DFT results

According to PET-OMat-S+D3(BJ) (machine-learned potential), triclinic As4Te3SeCl4 [#1] (remark: doubtful: the cell and its end members may not have kept one structure) has an energy of mixing ΔE_mix (reference states: AsSeCl and AsTeCl, both in space group C2/m) of 3.867 meV per atom. According to rVV10, triclinic As4TeSe3Cl4 [#1] (remark: doubtful: the cell and its end members may not have kept one structure) has an energy of mixing ΔE_mix (reference states: AsSeCl and AsTeCl, both in space group C2/m) of 4.932 meV per atom. At the optB88-vdW level, triclinic As2TeSeCl2 [#2] (remark: doubtful: the cell and its end members may not have kept one structure) shows an energy of mixing ΔE_mix (reference states: AsSeCl and AsTeCl, both in space group C2/m) of 4.608 meV per atom.